Simulation summary

| Formula | Case | Theory | Remark | EB(Si 2p, with defect) − EB(Si 2p, same atom without defect) [eV] |
|---|---|---|---|---|
| SiO2/Si(111) stack | Si atom (bonded to 4 O at 1.59 to 1.65 Å; 4.0 Å from the defect's centre; 2.2 Å into the amorphous SiO2 from the interface) at an O dangling bond (backed by one Si) (charge +1; 4.2 Å into the amorphous SiO2 from the interface) in a stack | HSE06 ΔSCF | atoms' shifts narrowly missed their lab check; one small model of the interface; atoms move off their sites; the defect has rebonded away from its first site; the frozen core made Si's shifts 12% too large in test molecules; not converged with the cell's size | 0.43 |